Sc<sub>2</sub>BiSbTe<sub>6</sub> (Pm, monoclinic) / rVV10 / volume 33 Å³/atom
CaMn2Sb2 (P-3m1) / SevenNet-l3i5 (machine-learned potential) (remark: not the ground state) / volume 26 Å³/atom
Ca<sub>2</sub>HgBr<sub>6</sub> (C2/m, monoclinic) / r²SCAN+D3(BJ)-ATM / volume 32 Å³/atom
RhPt<sub>2</sub>In<sub>4</sub> (C2/m, monoclinic) / PET-OMat-S (machine-learned potential) / volume 22 Å³/atom
La<sub>3</sub>Bi<sub>2</sub>S (P-3m1, trigonal) / r2SCAN meta-GGA / volume 33 Å³/atom
CoCuSn<sub>2</sub> (P-3m1, trigonal) / PET-OMat-S (machine-learned potential) / volume 18 Å³/atom
BeHgS<sub>2</sub> (Pmn2<sub>1</sub>, orthorhombic) / sX-LDA / volume 19 Å³/atom
Rb<sub>2</sub>Sb<sub>2</sub>Al<sub>2</sub>O<sub>7</sub> (P-3m1, trigonal) / r2SCAN meta-GGA / volume 18 Å³/atom
SrYZn<sub>2</sub>Ga<sub>2</sub> (P-3m1, trigonal) / r2SCAN meta-GGA / volume 22 Å³/atom
Ca<sub>3</sub>MgS<sub>2</sub>O<sub>2</sub> (Cmmm, orthorhombic) / DFT-LDA / volume 17 Å³/atom
Ag<sub>2</sub>ZnCoTeO<sub>6</sub> (C2, monoclinic) / MACE-MPA-0 (machine-learned potential) / volume 15 Å³/atom
Mg2La3In4 (C2/m) / DFT (PBEsol) / volume 27 Å³/atom
MnNi<sub>3</sub>Ga<sub>2</sub> (P-3m1, trigonal) / PET-OMat-S (machine-learned potential) / volume 12 Å³/atom
Hf<sub>3</sub>ZrIr<sub>4</sub>Sb<sub>4</sub> (P-42m, tetragonal) / vdW-DF3-opt2 / volume 21 Å³/atom
GaAl<sub>3</sub>P<sub>2</sub>As<sub>2</sub> (Amm2, orthorhombic) / HSE06 hybrid DFT / volume 22 Å³/atom
RbAu3Si (R3m) / SevenNet-0 (machine-learned potential) / volume 25 Å³/atom